DFT results

1. gas-phase reaction IrCp(CO)(SMe2) → IrCp(SMe2) + CO: a collision-limit estimate on ωB97M-V//PBE0-D3(BJ) (remark: not checked against measurements; a ground state's spin is unsure) log10 of an upper bound on the high-pressure rate constant in s⁻¹ (200 °C) -11.3, log10 of an upper bound on the high-pressure rate constant in s⁻¹ (300 °C) -6.0, log10 of an upper bound on the high-pressure rate constant in s⁻¹ (400 °C) -2.4